First-principles data

Zn2SnSiAs4 (I-4), at 600 K
functional: r2SCAN meta-GGA
phonon frequency at 50% of cumulative κ_lat (grain size 100 nm): 57 1/cm
phonon frequency at 90% of cumulative κ_lat (grain size 100 nm): 126 1/cm

ZnS (#156), temperature: 600 K
functional: r2SCAN meta-GGA
phonon frequency at 50% of cumulative κ_lat (grain size 100 nm): 69 1/cm
phonon frequency at 90% of cumulative κ_lat (grain size 100 nm): 135 1/cm